compound  symmetry  theory  magnetic moment [μB per atom]
Li3ScBi2  P-3m1  r²SCAN  0.00